Simulation summary

Q: What does PET-OMat-S (machine-learned potential) give for rhombohedral Hf3RuN4 [#166]?
A: The min. optical phonon freq. at Γ (imag. as negative) is 84.40 cm^-1.

Task: estimate the GFN1-xTB (tight binding) result for rhombohedral SiGe [#166].
Answer: min. optical phonon freq. at Γ (imag. as negative) 65.10 cm^-1